First-principles data

When Ga replacing Ge (5-fold site) in Ca₂Ir₄InGe₃ (space group C222) (1/9 substitution) is calculated with HSE06 (remark: doubtful: the cells may differ in a second way, such as a distortion that only some of them made, so their differences needn't come from the stated change), the DOS within ~0.4 eV of EF is 0.289 states/eV per atom.
When TiWN (space group I4₁md) is calculated with HSEsol, the DOS within ~0.4 eV of EF is 0.390 states/eV per atom.
We ran SG4 on Hg substituting for Cd in YbCdGe (space group P31m) (1 in 9) (remark: doubtful) and found that its DOS within ~0.4 eV of EF is 0.176 states/eV per atom.
When Cu₂HgSnS₂Te₂ (space group C2) is calculated with HSE12, the DOS within ~0.4 eV of EF is 0.005 states/eV per atom.